r²SCAN predicts that SrTiGeO₅ (P2₁/c, no. 14) has an E(VB) − E(VB−1) of 0.00 eV.
r2SCAN+rVV10 predicts that RbAgPo (P6₃/mmc, no. 194) has an E(VB) − E(VB−1) of 0.00 eV.
r²SCAN gives K₂Zn(SO₄)₂·6H₂O (P2₁/c, no. 14) an E(VB) − E(VB−1) of 0.00 eV.
r²SCAN predicts that Ta2Co2GaSb (I-42d) has an E(VB) − E(VB−1) of 0.00 eV.
r²SCAN gives AgAsS₂ (P2₁, no. 4) an E(VB) − E(VB−1) of 0.29 eV.
r²SCAN gives K₃BaCu₇S₆ (C2/m, no. 12) an E(VB) − E(VB−1) of 0.00 eV.
r2SCAN+rVV10 predicts that PbSc2Se4 (Pnma) has an E(VB) − E(VB−1) of 0.00 eV.
r2SCAN+rVV10 gives C₂H₆Br₃InSe (Pnma, no. 62) an E(VB) − E(VB−1) of 0.00 eV.
r2SCAN+rVV10 predicts that KIn₂Br₃ (I4/mmm, no. 139) has an E(VB) − E(VB−1) of 0.28 eV.
r2SCAN+rVV10 gives S (P3₂21, no. 154) an E(VB) − E(VB−1) of 0.25 eV.
r2SCAN+rVV10 predicts that C18H15NO6 (P-1) has an E(VB) − E(VB−1) of 0.01 eV.
r2SCAN+rVV10 gives Rb₂HfSb₂O₆ (C2/m, no. 12) an E(VB) − E(VB−1) of 0.60 eV.
r²SCAN predicts that Ti3Pt4Bi4 (I-42m) has an E(VB) − E(VB−1) of 0.06 eV.
r2SCAN+rVV10 predicts that KLi₂BiCl₆ (R3̄, no. 148) has an E(VB) − E(VB−1) of 0.66 eV.
r2SCAN+rVV10 gives C12H28Cd3N30O2 (C2) an E(VB) − E(VB−1) of 0.00 eV.
r²SCAN gives MgNb2Co3Sb3 (Cc) an E(VB) − E(VB−1) of 0.03 eV.
r²SCAN gives SrTeO₄ (P2/c, no. 13) an E(VB) − E(VB−1) of 0.03 eV.
r²SCAN predicts that FrZnF3 (Pm-3m) has an E(VB) − E(VB−1) of 0.00 eV.
r2SCAN+rVV10 predicts that Sr3SnS4 (I4/mmm) has an E(VB) − E(VB−1) of 2.02 eV.
r2SCAN+rVV10 predicts that SrPb₂SnBr₈ (P2/m, no. 10) has an E(VB) − E(VB−1) of 0.95 eV.
r²SCAN predicts that Cs3K(SeO3)2 (P-3m1) has an E(VB) − E(VB−1) of 0.00 eV.
r2SCAN+rVV10 predicts that C₁₆H₉NO₂S (P1̄, no. 2) has an E(VB) − E(VB−1) of 0.19 eV.
r2SCAN+rVV10 gives K₂SnSeS (P2₁/m, no. 11) an E(VB) − E(VB−1) of 0.27 eV.
r2SCAN+rVV10 gives K2TmSbTe4 (P2/m) an E(VB) − E(VB−1) of 0.26 eV.
r2SCAN+rVV10 gives CsLaTe₂ (R3̄m, no. 166) an E(VB) − E(VB−1) of 0.00 eV.
r2SCAN+rVV10 gives C₈H₁₆N₆S₂ (C2/c, no. 15) an E(VB) − E(VB−1) of 0.00 eV.
r²SCAN predicts that Bi₂Si₂O₇ (C2/m, no. 12) has an E(VB) − E(VB−1) of 0.99 eV.
r2SCAN+rVV10 predicts that Li₄Ra₃As₄ (Immm, no. 71) has an E(VB) − E(VB−1) of 0.06 eV.
r²SCAN predicts that SrCdGa₄O₈ (Imm2, no. 44) has an E(VB) − E(VB−1) of 0.01 eV.
r2SCAN+rVV10 predicts that CsTl₂SbBr₆ (R3, no. 146) has an E(VB) − E(VB−1) of 0.15 eV.
r2SCAN+rVV10 gives AgGaSnS₄ (I4̄, no. 82) an E(VB) − E(VB−1) of 0.00 eV.
r²SCAN predicts that RaBeH₄ (Ama2, no. 40) has an E(VB) − E(VB−1) of 0.01 eV.